Computed values

crystal  space group  theory  remark  result  observed
Sr2CoI6  C2/m  rVV10  -  arithmetic mean of the Voigt and Reuss shear moduli 11.02 GPa; Young's modulus E in the Hill approximation 28.59 GPa; maximum spin magnetic moment on a single atom 2.387 μ_B; ν_VRH 0.297  -
PtTiSi  Pnma  DFT (PBEsol)  -  arithmetic mean of the Voigt and Reuss shear moduli 105.0 GPa; Young's modulus E in the Hill approximation 269.2 GPa; ν_VRH 0.282; polycrystalline longitudinal elastic wave velocity v_l 5.791 km/s; polycrystalline transverse sound velocity 3.190 km/s; θ_D^el 433.6 K  -
Pt3HfS6Se2  P3m1  MACE-MPA-0+D3(BJ) (machine-learned potential)  -  arithmetic mean of the Voigt and Reuss shear moduli 23.81 GPa; Young's modulus E in the Hill approximation 61.02 GPa; elastic stiffness constant C11 151.3 GPa; elastic stiffness constant C12 54.28 GPa; elastic stiffness constant C13 31.99 GPa; elastic stiffness constant C33 29.84 GPa  -
ZrTe  P4/nmm  PET-OMAD-S (machine-learned potential)  doubtful: it relaxed to a cell whose proportions differ from the given one's by over 8%  arithmetic mean of the Voigt and Reuss shear moduli 29.78 GPa; Young's modulus E in the Hill approximation 70.09 GPa; elastic stiffness constant C11 138.1 GPa; elastic stiffness constant C12 71.65 GPa; elastic stiffness constant C13 4.07 GPa; elastic stiffness constant C33 24.61 GPa  -
KF3  R-3m  DFT (PBEsol)  -  arithmetic mean of the Voigt and Reuss shear moduli 11.64 GPa; Young's modulus E in the Hill approximation 30.40 GPa; elastic stiffness constant C11 42.59 GPa; elastic stiffness constant C12 19.01 GPa; elastic stiffness constant C13 8.72 GPa  -
HgCu2SiSTe2Se  Cm  PET-OMat-S (machine-learned potential)  -  arithmetic mean of the Voigt and Reuss shear moduli 19.94 GPa; Young's modulus E in the Hill approximation 52.50 GPa; maximum phonon frequency at Γ (simulation cell) 439.9 cm-1; energy of mixing ΔE_mix (reference states: Cu2HgSiSSe3 and Cu2HgSiSTe3, both in space group Cm) 12.10 meV atom⁻¹; ν_VRH 0.317; polycrystalline longitudinal elastic wave velocity v_l 3.526 km/s  -
Al4BSb5  R3m  SevenNet-0 (machine-learned potential)  -  arithmetic mean of the Voigt and Reuss shear moduli 16.44 GPa; Young's modulus E in the Hill approximation 44.50 GPa; elastic stiffness constant C11 70.74 GPa; elastic stiffness constant C12 37.26 GPa; elastic stiffness constant C13 37.99 GPa; elastic stiffness constant C33 91.01 GPa  -
InNb6Mo  Pm-3  DFT (PBEsol)  -  arithmetic mean of the Voigt and Reuss shear moduli 71.89 GPa; Young's modulus E in the Hill approximation 191.3 GPa; elastic stiffness constant C11 326.6 GPa; elastic stiffness constant C12 118.6 GPa; elastic stiffness constant C44 55.93 GPa; ν_VRH 0.330  -
AlCuTi2  P4/mmm  PET-OMat-S (machine-learned potential)  doubtful: the cell is unstable against strain in DFT  arithmetic mean of the Voigt and Reuss shear moduli 36.28 GPa; Young's modulus E in the Hill approximation 98.52 GPa; elastic stiffness constant C11 159.6 GPa; elastic stiffness constant C12 80.85 GPa; elastic stiffness constant C13 99.92 GPa; elastic stiffness constant C33 159.7 GPa  -
Pb2CaSnTe4  P2/m  DFT (PBEsol)  -  arithmetic mean of the Voigt and Reuss shear moduli 25.05 GPa; Young's modulus E in the Hill approximation 63.22 GPa; ν_VRH 0.262; polycrystalline longitudinal elastic wave velocity v_l 3.348 km/s; polycrystalline transverse sound velocity 1.901 km/s  -
NiZn2Ba  R-3m  MACE-MPA-0 (machine-learned potential)  -  arithmetic mean of the Voigt and Reuss shear moduli 20.28 GPa; Young's modulus E in the Hill approximation 53.14 GPa; elastic stiffness constant C11 103.3 GPa; elastic stiffness constant C12 38.23 GPa; elastic stiffness constant C13 18.99 GPa; elastic stiffness constant C33 72.45 GPa  -
Hg6SSe2Te3  P3m1  PET-OMAD-S (machine-learned potential)  -  arithmetic mean of the Voigt and Reuss shear moduli 12.34 GPa; Young's modulus E in the Hill approximation 33.92 GPa; elastic stiffness constant C11 61.58 GPa; elastic stiffness constant C12 39.69 GPa; elastic stiffness constant C13 31.53 GPa; elastic stiffness constant C33 75.35 GPa  -
Al7AuLa2  P4mm  PET-OMAD-S (machine-learned potential)  -  arithmetic mean of the Voigt and Reuss shear moduli 31.94 GPa; Young's modulus E in the Hill approximation 83.84 GPa; elastic stiffness constant C11 101.3 GPa; elastic stiffness constant C12 57.49 GPa; elastic stiffness constant C13 56.60 GPa; elastic stiffness constant C33 131.0 GPa  -
TiMo2Zr6N3  C2/m  PET-OMat-S (machine-learned potential)  -  arithmetic mean of the Voigt and Reuss shear moduli 48.59 GPa; Young's modulus E in the Hill approximation 130.4 GPa; maximum phonon frequency at Γ (simulation cell) 672.7 cm-1; energy of mixing ΔE_mix (reference states: MoZr2N and TiZr2N, both in space group Immm) -11.14 meV atom⁻¹; ν_VRH 0.342; polycrystalline longitudinal elastic wave velocity v_l 5.436 km/s  -
V5HfC3N3  P3m1  MACE-MPA-0 (machine-learned potential)  -  arithmetic mean of the Voigt and Reuss shear moduli 119.2 GPa; Young's modulus E in the Hill approximation 311.9 GPa; elastic stiffness constant C11 456.5 GPa; elastic stiffness constant C12 173.4 GPa; elastic stiffness constant C13 192.6 GPa; elastic stiffness constant C33 405.9 GPa  -
PdNi2Co  R-3m  PET-OMat-S (machine-learned potential)  -  arithmetic mean of the Voigt and Reuss shear moduli 83.98 GPa; Young's modulus E in the Hill approximation 219.2 GPa; elastic stiffness constant C11 328.7 GPa; elastic stiffness constant C12 132.3 GPa; elastic stiffness constant C13 105.5 GPa; elastic stiffness constant C33 343.3 GPa  -
AlAs  P42/mnm  PET-OMAD-S (machine-learned potential)  -  arithmetic mean of the Voigt and Reuss shear moduli 16.87 GPa; Young's modulus E in the Hill approximation 46.38 GPa; energy difference ΔE with respect to the zincblende phase 66.81 meV atom⁻¹; ν_VRH 0.375; empirically estimated Vickers hardness 2.547 GPa  AlAs (F-43m): shear modulus = 44 GPa, Young's modulus = 116 GPa, Knoop hardness = 490 kgf/mm²; AlAs (zincblende, F-43m): Poisson's ratio = 0.3
Zr3SiC  Pm-3m  MACE-MPA-0 (machine-learned potential)  -  arithmetic mean of the Voigt and Reuss shear moduli 51.90 GPa; Young's modulus E in the Hill approximation 138.0 GPa; elastic stiffness constant C11 221.3 GPa; elastic stiffness constant C12 91.72 GPa; elastic stiffness constant C44 44.73 GPa; ν_VRH 0.330  -
RhK2O2F  P-3m1  PET-OMat-S (machine-learned potential)  -  arithmetic mean of the Voigt and Reuss shear moduli 46.97 GPa; Young's modulus E in the Hill approximation 118.4 GPa; elastic stiffness constant C11 163.3 GPa; elastic stiffness constant C12 42.34 GPa; elastic stiffness constant C13 50.34 GPa; elastic stiffness constant C33 130.5 GPa  -
In2AgS3I  Cm  DFT (PBEsol)  -  arithmetic mean of the Voigt and Reuss shear moduli 13.16 GPa; Young's modulus E in the Hill approximation 34.52 GPa; ν_VRH 0.312; polycrystalline longitudinal elastic wave velocity v_l 3.137 km/s; polycrystalline transverse sound velocity 1.641 km/s  -
ordered Ta0.25Nb0.75AsP  P1  DFT (PBEsol)  -  arithmetic mean of the Voigt and Reuss shear moduli 101.5 GPa; Young's modulus E in the Hill approximation 248.9 GPa; maximum phonon frequency at Γ (simulation cell) 373.2 cm-1; energy of mixing ΔE_mix (reference states: NbAsP and TaAsP, both in space group C2/m) -0.429 meV atom⁻¹; ν_VRH 0.226; polycrystalline longitudinal elastic wave velocity v_l 6.267 km/s  -
AlCuMo6  Pm-3  PET-MAD-S 1.6 (machine-learned potential)  -  arithmetic mean of the Voigt and Reuss shear moduli 116.7 GPa; Young's modulus E in the Hill approximation 291.9 GPa; elastic stiffness constant C11 403.3 GPa; elastic stiffness constant C12 90.65 GPa; elastic stiffness constant C44 95.84 GPa; ν_VRH 0.250  -
ScRhCu2  P4/mmm  PET-MAD-S 1.6 (machine-learned potential)  -  arithmetic mean of the Voigt and Reuss shear moduli 69.40 GPa; Young's modulus E in the Hill approximation 179.2 GPa; elastic stiffness constant C11 215.9 GPa; elastic stiffness constant C12 121.2 GPa; elastic stiffness constant C13 100.7 GPa; elastic stiffness constant C33 209.2 GPa  -
TiSrP2O8  P-3  SevenNet-l3i5 (machine-learned potential)  -  arithmetic mean of the Voigt and Reuss shear moduli 20.32 GPa; Young's modulus E in the Hill approximation 52.38 GPa; ν_VRH 0.289; polycrystalline longitudinal elastic wave velocity v_l 4.487 km/s; polycrystalline transverse sound velocity 2.445 km/s; θ_D^el 343.1 K  -
NbIrAl2  P4/mmm  PET-OMAD-S (machine-learned potential)  -  arithmetic mean of the Voigt and Reuss shear moduli 88.68 GPa; Young's modulus E in the Hill approximation 228.2 GPa; elastic stiffness constant C11 303.1 GPa; elastic stiffness constant C12 110.7 GPa; elastic stiffness constant C13 137.7 GPa; elastic stiffness constant C33 230.1 GPa  -
Y2VAsO8  I-4m2  DFT (PBEsol)  -  arithmetic mean of the Voigt and Reuss shear moduli 53.80 GPa; Young's modulus E in the Hill approximation 142.7 GPa; elastic stiffness constant C11 242.7 GPa; elastic stiffness constant C12 45.28 GPa; elastic stiffness constant C13 89.93 GPa  -
NbTiGe2Si2  C2  MACE-MPA-0 (machine-learned potential)  -  arithmetic mean of the Voigt and Reuss shear moduli 111.5 GPa; Young's modulus E in the Hill approximation 275.3 GPa; ν_VRH 0.234; polycrystalline longitudinal elastic wave velocity v_l 7.212 km/s; polycrystalline transverse sound velocity 4.249 km/s; θ_D^el 564.3 K  -
ordered In0.2Ga0.8P0.6Sb0.4  R3m  SevenNet-l3i5 (machine-learned potential)  -  arithmetic mean of the Voigt and Reuss shear moduli 28.25 GPa; Young's modulus E in the Hill approximation 72.42 GPa; elastic stiffness constant C11 97.03 GPa; elastic stiffness constant C12 37.42 GPa; elastic stiffness constant C13 32.04 GPa; elastic stiffness constant C33 100.3 GPa  -
HfSSe  Pnma  DFT (PBEsol)  -  arithmetic mean of the Voigt and Reuss shear moduli 37.83 GPa; Young's modulus E in the Hill approximation 98.61 GPa; ν_VRH 0.303; polycrystalline longitudinal elastic wave velocity v_l 4.145 km/s; polycrystalline transverse sound velocity 2.203 km/s  -
ordered Mg0.2Cd0.6Hg0.2O  P1  MACE-MPA-0 (machine-learned potential)  -  arithmetic mean of the Voigt and Reuss shear moduli 20.80 GPa; Young's modulus E in the Hill approximation 58.11 GPa; maximum phonon frequency at Γ (simulation cell) 475.0 cm-1; ν_VRH 0.397; polycrystalline longitudinal elastic wave velocity v_l 4.296 km/s; polycrystalline transverse sound velocity 1.777 km/s  -
ordered KMg0.5Cd0.5As  P-4m2  PET-OMAD-S (machine-learned potential)  -  arithmetic mean of the Voigt and Reuss shear moduli 17.97 GPa; Young's modulus E in the Hill approximation 44.34 GPa; elastic stiffness constant C11 66.49 GPa; elastic stiffness constant C12 9.80 GPa; elastic stiffness constant C13 14.88 GPa; elastic stiffness constant C33 41.45 GPa  -
CdSr2Se2F2  P-4m2  DFT-LDA  -  arithmetic mean of the Voigt and Reuss shear moduli 30.06 GPa; Young's modulus E in the Hill approximation 77.69 GPa; elastic stiffness constant C11 117.7 GPa; elastic stiffness constant C12 29.84 GPa; elastic stiffness constant C13 46.69 GPa  -